Calculated properties

* formation of NH₃ and Hf(OH)₄ from H₂O and Hf(OH)₃(NH₂) in aqueous solution, 1 molar in pure water, molecules treated as undissociated, explicit solvent omitted: r2SCAN-D4/SMD//B3LYP-D4 (remark: checked against only a few measurements) ΔG of reaction (25 °C) -73.1 kJ mol⁻¹
* the aqueous reaction H2O + [SiF3(SiH2BH3)]⁻ → SiF3(OH) + [SiH3(BH3)]⁻, undissociated molecules at 1 mol/L in pure water, no explicit solvent: ωB97M-V/SMD//B3LYP-D4 (remark: checked against only a few measurements) ΔG of reaction (25 °C) -93.9 kJ mol⁻¹, electronic reaction energy -75.0 kJ mol⁻¹
* formation of H₂S and CdF(OH)(H₂O)₂ from HF and Cd(OH)(SH)(H₂O)₂ in aqueous solution, 1 molar in pure water, molecules treated as undissociated, explicit solvent omitted: LC-ωPBE-D3(BJ)/SMD//B3LYP-D4 (remark: checked against only a few measurements; the continuum hydrates HF too weakly) ΔG of reaction (25 °C) 18.9 kJ mol⁻¹
* formation of CH₄ and Si(OH)₃(CH₃) from Si(OH)₂(CH₃)₂ and H₂O in aqueous solution, 1 molar in pure water, molecules treated as undissociated, explicit solvent omitted: r2SCAN-D4/SMD//B3LYP-D4 (remark: checked against only a few measurements) ΔG of reaction (25 °C) -109.5 kJ mol⁻¹
* formation of SiH₃(OH) and GeF₂(OH)₂ from H₂O and GeF₂(OH)(OSiH₃) in aqueous solution, 1 molar in pure water, molecules treated as undissociated, explicit solvent omitted: ωB97M-V/C-PCM//B3LYP-D4 (remark: checked against only a few measurements) ΔG of reaction (25 °C) -4.2 kJ mol⁻¹
* formation of Si(OH)₂(OCH₃)(OSiH₃) and H₂O from Si(OH)₂(CH₃)(OSiH₃) and H₂O₂ in aqueous solution, 1 molar in pure water, molecules treated as undissociated, explicit solvent omitted: ωB97M-V/SMD//B3LYP-D4 (remark: checked against only a few measurements) ΔG of reaction (25 °C) -326.9 kJ mol⁻¹, electronic reaction energy -343.6 kJ mol⁻¹
* step Si(OH)₃(OS(O)₂(OH)) + H₂O₂ → H₂SO₄ + Si(OH)₃(OOH) in aqueous medium, 1 molar in pure water, molecules treated as undissociated, explicit solvent omitted: r2SCAN-D4/SMD//B3LYP-D4 (remark: checked against only a few measurements) ΔG of reaction (25 °C) 6.7 kJ mol⁻¹
* H₂O₂ + Al(OH)₂(OAlCl₂(H₂O))(H₂O) → AlCl₂(OOH)(H₂O) + Al(OH)₃(H₂O) in aqueous solution, 1 molar in pure water, molecules treated as undissociated, explicit solvent omitted: r2SCAN-D4/SMD//B3LYP-D4 (remark: checked against only a few measurements) ΔG of reaction (25 °C) 60.6 kJ mol⁻¹
* formation of GeH₃(OH) and GeCl(OH)(OGeH₃)₂ from HCl and Ge(OH)(OGeH₃)₃ in aqueous solution, 1 molar in pure water, molecules treated as undissociated, explicit solvent omitted: ωB97M-V/SMD//B3LYP-D4 (remark: checked against only a few measurements) ΔG of reaction (25 °C) -31.8 kJ mol⁻¹, electronic reaction energy -28.7 kJ mol⁻¹
* aqueous reaction [BF3(OSiH3)]⁻ + H2O → [BF3(OH)]⁻ + SiH3(OH), 1 molar in pure water, molecules treated as undissociated, explicit solvent omitted: LC-ωPBE-D3(BJ)/SMD//B3LYP-D4 (remark: checked against only a few measurements) ΔG of reaction (25 °C) 2.0 kJ mol⁻¹
* the aqueous reaction H3PO4 + Ge(OH)2(OGeH3)2 → P(O)(OH)2(OGe(OH)2(OGeH3)) + GeH3(OH), undissociated molecules at 1 mol/L in pure water, no explicit solvent: DLPNO-CCSD(T)/CBS//B3LYP-D4 plus ωB97M-V/SMD solvation (remark: checked against only a few measurements) ΔG of reaction (25 °C) 0.3 kJ mol⁻¹
* SiF₂(OH)(CH₃) + H₃PO₄ reaction leading to CH₄ + SiF₂(OH)(OP(O)(OH)₂) in an aqueous medium, 1 molar in pure water, molecules treated as undissociated, explicit solvent omitted: DLPNO-CCSD(T)/CBS//B3LYP-D4 plus ωB97M-V/SMD solvation (remark: checked against only a few measurements) ΔG of reaction (25 °C) -71.4 kJ mol⁻¹
* the aqueous reaction HOCl + SiH(SiH3)2(OSiH3) → HCl + SiH(SiH3)(OSiH3)2, undissociated molecules at 1 mol/L in pure water, no explicit solvent: r2SCAN-D4/SMD//B3LYP-D4 (remark: checked against only a few measurements) ΔG of reaction (25 °C) -433.5 kJ mol⁻¹
* formation of SiF₄ and Si₂H₆ from HF and SiF₃(SiH₂SiH₃) in aqueous solution, 1 molar in pure water, molecules treated as undissociated, explicit solvent omitted: LC-ωPBE-D3(BJ)/SMD//B3LYP-D4 (remark: checked against only a few measurements; the continuum hydrates HF too weakly) ΔG of reaction (25 °C) -113.2 kJ mol⁻¹
* the aqueous reaction H2O2 + Ga(NH2)2(NH3)(NHGa(NH2)2(NH3)) → Ga(NH2)2(NH3)(OOH) + Ga(NH2)3(NH3), undissociated molecules at 1 mol/L in pure water, no explicit solvent: DLPNO-CCSD(T)/CBS//B3LYP-D4 plus ωB97M-V/SMD solvation (remark: checked against only a few measurements) ΔG of reaction (25 °C) -20.3 kJ mol⁻¹
* the aqueous reaction NH2OH + SiH(OH)3 → Si(OH)3(ONH2) + H2, undissociated molecules at 1 mol/L in pure water, no explicit solvent: ωB97M-V/C-PCM//B3LYP-D4 (remark: checked against only a few measurements) ΔG of reaction (25 °C) -78.8 kJ mol⁻¹
* formation of SiH₃(ONH₂) and GeH₄ from NH₂OH and SiH₃(GeH₃) in aqueous solution, 1 molar in pure water, molecules treated as undissociated, explicit solvent omitted: PBE0-D3(BJ)/SMD//B3LYP-D4 (remark: checked against only a few measurements) ΔG of reaction (25 °C) -40.9 kJ mol⁻¹
* aqueous-solution reaction CH₃C(O)OOH + Si(OH)₃(SiH(SiH₃)₂) ⇌ CH₃COOH + Si(OH)₃(OSiH(SiH₃)₂), read left to right, 1 molar in pure water, molecules treated as undissociated, explicit solvent omitted: DLPNO-CCSD(T)/CBS//B3LYP-D4 plus ωB97M-V/SMD solvation (remark: checked against only a few measurements) ΔG of reaction (25 °C) -529.7 kJ mol⁻¹
* H₂O + Al(OH)₂(NHAlF₂(H₂O))(H₂O) → Al(OH)₂(NH₂)(H₂O) + AlF₂(OH)(H₂O) in aqueous solution, 1 molar in pure water, molecules treated as undissociated, explicit solvent omitted: PBE0-D3(BJ)/SMD//B3LYP-D4 (remark: checked against only a few measurements) ΔG of reaction (25 °C) -23.7 kJ mol⁻¹
* aqueous reaction between S(O)₂(OH)(OOH) and the [SiH₂(OH)(BH₃)]⁻ anion yielding H₂SO₄ and [SiH₂(OH)(OBH₃)]⁻, 1 molar in pure water, molecules treated as undissociated, explicit solvent omitted: DLPNO-CCSD(T)/CBS//B3LYP-D4 plus ωB97M-V/SMD solvation (remark: checked against only a few measurements) ΔG of reaction (25 °C) -508.9 kJ mol⁻¹
* formation of H₂SO₄ and Si(OH)₂(SiH₃)₂ from S(O)₂(OH)(OOH) and SiH(OH)(SiH₃)₂ in aqueous solution, 1 molar in pure water, molecules treated as undissociated, explicit solvent omitted: ωB97M-V/SMD//B3LYP-D4 (remark: checked against only a few measurements) ΔG of reaction (25 °C) -453.2 kJ mol⁻¹, electronic reaction energy -461.0 kJ mol⁻¹
* the aqueous reaction H2O + HfF3(NH2) → NH3 + HfF3(OH), undissociated molecules at 1 mol/L in pure water, no explicit solvent: ωB97M-V/SMD//B3LYP-D4 (remark: checked against only a few measurements) ΔG of reaction (25 °C) -72.1 kJ mol⁻¹, electronic reaction energy -60.8 kJ mol⁻¹
* formation of SiF(OH)₂(GeH₃) and GeH₄ from H₂O and SiF(OH)(GeH₃)₂ in aqueous solution, 1 molar in pure water, molecules treated as undissociated, explicit solvent omitted: ωB97M-V/C-PCM//B3LYP-D4 (remark: checked against only a few measurements) ΔG of reaction (25 °C) -117.0 kJ mol⁻¹
* formation of NH₃ and AlFCl₂(H₂O) from HF and AlCl₂(NH₂)(H₂O) in aqueous solution, 1 molar in pure water, molecules treated as undissociated, explicit solvent omitted: r2SCAN-D4/SMD//B3LYP-D4 (remark: checked against only a few measurements; the continuum hydrates HF too weakly) ΔG of reaction (25 °C) -18.9 kJ mol⁻¹
* formation of GeCl(GeH₃)₃ and GeH₃(OH) from HCl and Ge(GeH₃)₃(OGeH₃) in aqueous solution, 1 molar in pure water, molecules treated as undissociated, explicit solvent omitted: ωB97M-V/SMD//B3LYP-D4 (remark: checked against only a few measurements) ΔG of reaction (25 °C) -66.2 kJ mol⁻¹, electronic reaction energy -64.6 kJ mol⁻¹
* aqueous conversion of H₃PO₄ + In(OH)₂(OInF₂(H₂O))(H₂O) into P(O)(OH)₂(OInF₂(H₂O)) + In(OH)₃(H₂O), 1 molar in pure water, molecules treated as undissociated, explicit solvent omitted: ωB97M-V/SMD//B3LYP-D4 (remark: checked against only a few measurements) ΔG of reaction (25 °C) 4.5 kJ mol⁻¹, electronic reaction energy 9.4 kJ mol⁻¹
* the aqueous reaction Br2 + Ge(OH)2(GeH3)2 → GeH3Br + GeBr(OH)2(GeH3), undissociated molecules at 1 mol/L in pure water, no explicit solvent: r2SCAN-D4/SMD//B3LYP-D4 (remark: checked against only a few measurements) ΔG of reaction (25 °C) -254.6 kJ mol⁻¹
* the aqueous reaction NH2OH + SiH3(GeH3) → GeH2(ONH2)(SiH3) + H2, undissociated molecules at 1 mol/L in pure water, no explicit solvent: r2SCAN-D4/SMD//B3LYP-D4 (remark: checked against only a few measurements) ΔG of reaction (25 °C) 8.7 kJ mol⁻¹
* the aqueous reaction S(O)2(OH)(OOH) + SiH(SiH3)2(OSiH3) → H2SO4 + SiH(SiH3)(OSiH3)2, undissociated molecules at 1 mol/L in pure water, no explicit solvent: ωB97M-V/SMD//B3LYP-D4 (remark: checked against only a few measurements) ΔG of reaction (25 °C) -550.3 kJ mol⁻¹, electronic reaction energy -555.3 kJ mol⁻¹
* formation of NH₃ and AlCl₂(OH)(H₂O) from H₂O and AlCl₂(NH₂)(H₂O) in aqueous solution, 1 molar in pure water, molecules treated as undissociated, explicit solvent omitted: PBE0-D3(BJ)/SMD//B3LYP-D4 (remark: checked against only a few measurements) ΔG of reaction (25 °C) 37.7 kJ mol⁻¹
* formation of HCl and SiCl(SiH₃)₃ from Cl₂ and SiH(SiH₃)₃ in aqueous solution, 1 molar in pure water, molecules treated as undissociated, explicit solvent omitted: DLPNO-CCSD(T)/CBS//B3LYP-D4 plus ωB97M-V/SMD solvation (remark: checked against only a few measurements) ΔG of reaction (25 °C) -268.4 kJ mol⁻¹
* aqueous reaction H3PO4 + Zn(OH)(TeH)(H2O)2 → Zn(OH)(OP(O)(OH)2)(H2O)2 + TeH2, 1 molar in pure water, molecules treated as undissociated, explicit solvent omitted: ωB97M-V/SMD//B3LYP-D4 (remark: checked against only a few measurements) ΔG of reaction (25 °C) -1.7 kJ mol⁻¹, electronic reaction energy -11.7 kJ mol⁻¹